DFT results

Au3 Pd1 Sr3 (C2/m) was studied in r2SCAN, where its electric field gradient V<sub>zz</sub> at Pd equals 7.95 ×10²¹ V/m², its η<sub>Q</sub>(Pd) equals 0.47, its magnitude of e²qQ/h at the Pd site equals 127 MHz and its Pd NQR frequency ν<sub>NQR</sub> (highest line) equals 36.6 MHz.
Co3 Sc2 Sn1 (P6<sub>3</sub>/mmc) was studied in r2SCAN, where its electric field gradient V<sub>zz</sub> at Sc equals -0.75 ×10²¹ V/m², its η<sub>Q</sub>(Sc) equals 0.00, its magnitude of e²qQ/h at the Sc site equals 3.97 MHz, its Sc NQR frequency ν<sub>NQR</sub> (highest line) equals 0.850 MHz, its electric field gradient V<sub>zz</sub> at Co equals -0.64 ×10²¹ V/m² and its η<sub>Q</sub>(Co) equals 0.65.
Ag1 Al3 La2 (Fmmm) was studied in r2SCAN, where its electric field gradient V<sub>zz</sub> at Ag equals 15.5 ×10²¹ V/m² and its η<sub>Q</sub>(Ag) equals 0.01.
Within r²SCAN+rVV10, C<sub>18</sub>H<sub>3</sub>BF<sub>12</sub> (Aea2) is found to have an electric field gradient V<sub>zz</sub> at B of 4.20 ×10²¹ V/m², a η<sub>Q</sub>(B) of 0.03, a magnitude of e²qQ/h at the B site of 4.12 MHz and a B NQR frequency ν<sub>NQR</sub> (highest line) of 2.06 MHz.
Within r²SCAN+rVV10, C<sub>8</sub>H<sub>10</sub>Br<sub>2</sub> (C2/c) is found to have an electric field gradient V<sub>zz</sub> at Br of 69.1 ×10²¹ V/m², a η<sub>Q</sub>(Br) of 0.10, a magnitude of e²qQ/h at the Br site of 516 MHz and a Br NQR frequency ν<sub>NQR</sub> (highest line) of 258 MHz.
Within r2SCAN, La2Rh3PdSn4 (P-4m2) is found to have an electric field gradient V<sub>zz</sub> at La of 4.39 ×10²¹ V/m², a η<sub>Q</sub>(La) of 0.36, a magnitude of e²qQ/h at the La site of 21.8 MHz, a La NQR frequency ν<sub>NQR</sub> (highest line) of 4.62 MHz, an electric field gradient V<sub>zz</sub> at Pd of 5.48 ×10²¹ V/m² and a η<sub>Q</sub>(Pd) of 0.00.
Ca1 Fe1 La2 O6 (C2/m) was studied in r²SCAN+U, where its electric field gradient V<sub>zz</sub> at Ca equals -2.22 ×10²¹ V/m², its η<sub>Q</sub>(Ca) equals 0.96, its magnitude of e²qQ/h at the Ca site equals 2.19 MHz, its Ca NQR frequency ν<sub>NQR</sub> (highest line) equals 0.422 MHz, its electric field gradient V<sub>zz</sub> at La equals -15.0 ×10²¹ V/m² and its η<sub>Q</sub>(La) equals 0.91.
Ba2Pt2Au (Immm) was studied in r2SCAN, where its electric field gradient V<sub>zz</sub> at Ba equals -8.40 ×10²¹ V/m², its η<sub>Q</sub>(Ba) equals 0.95, its magnitude of e²qQ/h at the Ba site equals 47.9 MHz and its Ba NQR frequency ν<sub>NQR</sub> (highest line) equals 27.3 MHz.
Within r²SCAN+rVV10, C<sub>12</sub>H<sub>15</sub>NO<sub>5</sub>S (P2<sub>1</sub>) is found to have an electric field gradient V<sub>zz</sub> at N of -9.12 ×10²¹ V/m², a η<sub>Q</sub>(N) of 0.16, a magnitude of e²qQ/h at the N site of 4.51 MHz, a N NQR frequency ν<sub>NQR</sub> (highest line) of 3.56 MHz, an electric field gradient V<sub>zz</sub> at S of 7.56 ×10²¹ V/m² and a η<sub>Q</sub>(S) of 0.22.
Within r2SCAN, Al3 In1 Pt2 Sc2 (Cm) is found to have an electric field gradient V<sub>zz</sub> at In of 3.51 ×10²¹ V/m², a η<sub>Q</sub>(In) of 0.48, a magnitude of e²qQ/h at the In site of 65.5 MHz and an In NQR frequency ν<sub>NQR</sub> (highest line) of 10.7 MHz.
Within r2SCAN, HfZr4N5 (I4/m) is found to have an electric field gradient V<sub>zz</sub> at Hf of 6.56 ×10²¹ V/m², a η<sub>Q</sub>(Hf) of 0.00, a magnitude of e²qQ/h at the Hf site of 534 MHz, a Hf NQR frequency ν<sub>NQR</sub> (highest line) of 114 MHz, an electric field gradient V<sub>zz</sub> at Zr of 1.41 ×10²¹ V/m² and a η<sub>Q</sub>(Zr) of 0.37.
H6 Ni1 Ra1 (R-3m) was studied in r2SCAN, where its electric field gradient V<sub>zz</sub> at Ra equals 9.10 ×10²¹ V/m², its η<sub>Q</sub>(Ra) equals 0.00, its electric field gradient V<sub>zz</sub> at Ni equals -1.78 ×10²¹ V/m², its η<sub>Q</sub>(Ni) equals 0.00, its magnitude of e²qQ/h at the Ni site equals 6.96 MHz and its Ni NQR frequency ν<sub>NQR</sub> (highest line) equals 3.48 MHz.